First-principles data

When the complex formed by a Nb-for-Zr substitution and a F-for-O substitution in monoclinic zirconium(IV) oxide (P21/c) (charge +1, spin 1/2, on the O site with 3 Zr at a mean 2.09 Å, about C1 symmetry, nucleus: Zr with 7 O at 2.05 to 2.31 Å, 3.5 Å from the atom with the most spin) is calculated with PBEsol on HSE06 geometries (remark: hardly checked against measurements for such a metal; the isotropic part lacks core polarization), the axial ⁹¹Zr hyperfine coupling b (A∥ = a + 2b) is -0.39 MHz.